Computed values

When SnCrAgSe3 in Cmcm is calculated with r2SCAN, the elastic constant (C44) is 16.6 GPa, the elastic constant (C55) is 24.5 GPa and the elastic constant (C66) is 21.3 GPa.
We ran r2SCAN on Sn2InPt2PdCe3 in Amm2 and found that its net moment is 0.0 μB/atom.
We ran r2SCAN on Ga2Th in P6/mmm and found that its electrons per atom (filled shells, Ga 4p) is 2.2 and its band centre from the Fermi level (filled shells, Ga 4p) is -3.15 eV.
When CaMgRu2Ge2 in P4mm is calculated with r2SCAN, the elastic constant (C11) is 157 GPa, the elastic constant (C12) is 40.1 GPa, the elastic constant (C13) is 58.5 GPa, the elastic constant (C33) is 116 GPa, the elastic constant (C44) is 31.8 GPa and the elastic constant (C66) is 75.4 GPa.
We ran r²SCAN+rVV10 on AgP2F12 in P-1 and found that its electron mass within layers is 23 m_e, its electron density of states mass is 12 m_e, its effective density of conduction states at 300 K is 1.1e+21 per cm³, its hole mass is 13 m_e, its hole mass within layers is 9.7 m_e and its hole density of states mass is 8.9 m_e.
We ran r²SCAN+rVV10 shifted to the HSE06 gap on C13H9CoNO5 in C2/c and found that its refractive index at long wavelengths is 1.74, its electronic permittivity is 3.01, its refractive index at 589 nm is 1.78, its birefringence at long wavelengths is 0.115, its birefringence at 589 nm is 0.134 and its Abbe number is 19.
When Cr4BeZnS8 in F-43m is calculated with r2SCAN, the computed band gap is 1.6 eV.
We ran r²SCAN+U on Mg3V5O16B4 in P1 and found that its elastic constant (C11) is 228 GPa, its elastic constant (C12) is 97.2 GPa, its elastic constant (C13) is 89.5 GPa, its elastic constant (C22) is 288 GPa, its elastic constant (C23) is 110 GPa and its elastic constant (C33) is 343 GPa.
We ran r2SCAN on Mg3Sr3Ba2 in Immm and found that its site moments (Ba) is -0.03 μB.
When CrZr5Sb2 in I4/mcm is calculated with r²SCAN with spin–orbit coupling, the magnetic anisotropy constant is -0.17 MJ/m³ and the magnetic anisotropy energy is -0.18 meV per magnetic atom.
When NiSeO2 in C2 is calculated with r²SCAN+U+rVV10 shifted to the HSE06 gap, the refractive index at 589 nm (at 13° from c) is 2.45, the refractive index at 589 nm (at 10° from a) is 2.84 and the refractive index at 589 nm (along b) is 2.89.
We ran r²SCAN+rVV10 on Ho2SmCs3S6 in C2/m and found that its volume is 29 Å³/atom.
When CrBeTlS3 in Cmcm is calculated with r2SCAN, the net moment is 0.0 μB/atom.
We ran r2SCAN on Hf2C in R-3m and found that its interband ε2 (0.5 eV) is 25, its interband ε2 (0.75 eV) is 27, its interband ε2 (1 eV) is 23, its interband ε2 (1.25 eV) is 22, its interband ε2 (1.5 eV) is 18 and its interband ε2 (2 eV) is 16.
We ran r²SCAN+rVV10 on Sr4N2ICl in R-3m and found that its hole mass (in the ab plane) is 9.6 m_e.
We ran r²SCAN+rVV10 on Bi2Sn2In3 in Immm and found that its wavelength (dip in reflectance) is 580 nm and its reflectance (dip in reflectance) is 74 %.
We ran r2SCAN on BaNa2OS in Cmcm and found that its computed band gap is 3.2 eV.
When SnPd3Ba2 in R-3m is calculated with HSE06, the computed band gap is 0.0 eV.
When Tl2NiTiO6 in C2/m is calculated with r²SCAN+U, the sizes of spin moments (with spin-orbit coupling, Ni) is 1.69 μB.
We ran r²SCAN+U on MnCr3P4O16 in Pm and found that its elastic constant (C11) is 165 GPa, its elastic constant (C12) is 32.1 GPa, its elastic constant (C13) is 56.3 GPa, its elastic constant (C22) is 183 GPa, its elastic constant (C23) is 15.2 GPa and its elastic constant (C33) is 184 GPa.
When Zr6BI12 in R-3 is calculated with r²SCAN+rVV10, the bulk over shear modulus is 1.25, the longitudinal sound speed is 2.85 km/s, the transverse sound speed is 1.78 km/s, the mean sound speed is 1.96 km/s, the Debye temperature is 182 K and the minimum lattice thermal conductivity is 0.35 W/(m K).
When Cu9PtPd2 in P4/mmm is calculated with r2SCAN, the computed band gap with spin-orbit coupling is 0.00 eV.
When Al2CuTi in P4/mmm is calculated with r2SCAN, the plasma frequency is 4.72 eV, the rms Fermi velocity is 4.88 ×10⁵ m/s, the resistivity times mean free path is 11.8 ×10⁻¹⁶ Ω m², the lowest plasma frequency is 3.77 eV, the highest plasma frequency is 5.12 eV and the resistivity times mean free path along best axis is 10.3 ×10⁻¹⁶ Ω m².
When Al4AuPt3Ca2 in P-4m2 is calculated with r2SCAN, the permittivity at 633 nm (ε1) is -14 and the permittivity at 633 nm (ε2) is 13.